According to r2SCAN, the (011) face of CuIrHf (space group Cmcm) has a work function of 4.04 eV.
According to r2SCAN, the (211) face of OsWTa2 (space group Fm-3m) has a work function of 4.12 eV.
According to PBEsol, the (10-10) face of Bi6SbO12 (space group R-3) has a work function of 5.07 eV.
According to r2SCAN, the (101) surface of Sc2GaP (space group Cmcm) has a work function of 3.97 eV.
According to r2SCAN, the (11-3) face of In3Ag4Li2 (space group C2/m) has a work function of 4.02 eV.
According to r2SCAN, the (001) face of GaCo2Nd2 (space group Immm) has a work function of 2.03 eV.
According to r2SCAN, the (10-12) face of dhcp La (space group P63/mmc) has a work function of 2.89 eV. As measured, La (α, hexagonal, P63/mmc) has a work function of 3.5 eV.
According to PBEsol, the (11-21) surface of CuSb (space group P63/mmc) has a work function of 4.47 eV.
At the r²SCAN+rVV10 level, the (10-16) face of SnPt2Y (space group P63/mmc) shows a work function of 3.63 eV.
At the PBEsol level, the (11-20) face of Ni3Zr2Si (space group P63/mmc) (spin-restricted) shows a work function of 4.53 eV.
At the r2SCAN level, the (101) face of Pt2LaSi2 (space group P4/nmm) shows a work function of 2.97 eV.
According to r2SCAN, the (221) surface of Sc2TcSi2 (space group P4/mbm) has a work function of 3.90 eV.